1. AlCl3 on Si(100)-(2×1) bearing a NH2–H pair on every dimer in the same-side (non-alternating) arrangement along the row, 0.85 intact molecules per nm²: r2SCAN+rVV10 net Bader charge of the adsorbate -0.02 e, E$_{vac}$(after adsorption) − E$_{vac}$(before adsorption) 1.16 eV
2. SiPh(OMe)3 adsorbed on Si0.5Ge0.5(100)-(2×1), with one H on each dimer atom, adsorbed as the whole molecule, 0.41 per square nanometre: r2SCAN+rVV10 (remark: one random arrangement of the alloy) net Bader charge of the adsorbate -0.03 e, E$_{vac}$(after adsorption) − E$_{vac}$(before adsorption) -0.17 eV
3. H$_2$S on bare beta-Si$_3$N$_4$(10$\bar{1}$0), adsorbed as the whole molecule, 0.76 per square nanometre: r2SCAN+rVV10 net Bader charge of the adsorbate 0.10 e, E$_{vac}$(after adsorption) − E$_{vac}$(before adsorption) -1.11 eV
4. AlF2 adsorbed on Ir(111): rev-vdW-DF2 net Bader charge of the adsorbate 0.65 e, adsorption-induced work function shift Δφ for a surface area of 1.03 nm² per adsorbate 0.58 eV, highest unscaled harmonic adsorbate frequency ω$_{max}$ 831 cm-1
5. CH2CH(C)O adsorbed on Mo(111): rev-vdW-DF2 net Bader charge of the adsorbate -2.03 e, adsorption-induced work function shift Δφ for a surface area of 1.2 nm² per adsorbate -0.19 eV, highest unscaled harmonic adsorbate frequency ω$_{max}$ 2871 cm-1
6. OSiO/Rh(211): rev-vdW-DF2 net Bader charge of the adsorbate -0.25 e, adsorption-induced work function shift Δφ for a surface area of 1.07 nm² per adsorbate 0.41 eV, highest unscaled harmonic adsorbate frequency ω$_{max}$ 958 cm-1
7. EtNH2 adsorbed on hydroxylated α-Al2O3(0001), with 15.3 bridging OH per nm², coverage 0.73 per nm², intact: r2SCAN+rVV10 net Bader charge of the adsorbate 0.01 e, E$_{vac}$(after adsorption) − E$_{vac}$(before adsorption) -0.14 eV
8. Ir(CH3C(O)CHC(CH2)O)(acac) adsorbed on Al/Ir-terminated IrAl(110), acac: acetylacetonate: rev-vdW-DF2 net Bader charge of the adsorbate -1.54 e, adsorption-induced work function shift Δφ for a surface area of 1.79 nm² per adsorbate -1.23 eV, highest unscaled harmonic adsorbate frequency ω$_{max}$ 3118 cm-1
9. CHCCHCHC(ads) on NbSi$_2$(10$\bar{1}$2) with Si termination: rev-vdW-DF2 net Bader charge of the adsorbate -3.46 e, adsorption-induced work function shift Δφ for a surface area of 1.53 nm² per adsorbate -0.34 eV, highest unscaled harmonic adsorbate frequency ω$_{max}$ 3008 cm-1
10. W(NtBu)2(NMe2)2 adsorbed on bare C54-TiSi2(001), adsorbed as the whole molecule, 0.64 per square nanometre: r2SCAN+rVV10 (remark: partly dissociated, with a bond stretched by over 18%; the thin slab distorts; the surface is metastable, as it has a lower form; a bond of the surface opens) net Bader charge of the adsorbate -0.97 e, adsorption-induced work function change -0.31 eV
11. Ga(tBu)3 adsorbed on bare Cu(111), coverage 0.67 per nm², intact: r2SCAN+rVV10 net Bader charge of the adsorbate -0.08 e, adsorption-induced work function change -0.46 eV
12. N$_2$/TiN(100), clean surface, adsorbed as the whole molecule, 0.86 per square nanometre: r2SCAN+rVV10 (remark: the program warned about an electronic state) net Bader charge of the adsorbate -0.22 e, adsorption-induced work function change 0.21 eV
13. CF$_2$ on an a-HfO$_2$ slab with a surface density of 6.7 F per nm², adsorbed as the whole molecule, 0.84 per square nanometre: r2SCAN+rVV10 (remark: one small patch, and a learned potential made the glass; the surface is metastable, as it has a lower form; at best metastable, as a reacted form is lower in r2SCAN+rVV10; a bond of the surface opens) net Bader charge of the adsorbate -0.10 e, E$_{vac}$(after adsorption) − E$_{vac}$(before adsorption) 0.42 eV
14. SiI$_3$(ads) on Ti$_5$Si$_3$(0001) with Si/Ti termination: rev-vdW-DF2 (remark: the program warned about an electronic state; some starts fell apart, so it may be short-lived) net Bader charge of the adsorbate -0.90 e, adsorption-induced work function shift Δφ for a surface area of 1.44 nm² per adsorbate -0.03 eV, highest unscaled harmonic adsorbate frequency ω$_{max}$ 298 cm-1
15. Mo((CH3)3CN)2(N(CH3)2)2(NH2) adsorbed on Mo/N-terminated β-Mo2N(001): rev-vdW-DF2 net Bader charge of the adsorbate -1.47 e, adsorption-induced work function shift Δφ for a surface area of 1.62 nm² per adsorbate -0.84 eV, highest unscaled harmonic adsorbate frequency ω$_{max}$ 3435 cm-1
16. SiH2Br2 adsorbed on α-cristobalite SiO2(101) with 4.9 single silanols per nm², coverage 0.61 per nm², intact: r2SCAN+rVV10 net Bader charge of the adsorbate 0.04 e, E$_{vac}$(after adsorption) − E$_{vac}$(before adsorption) -0.21 eV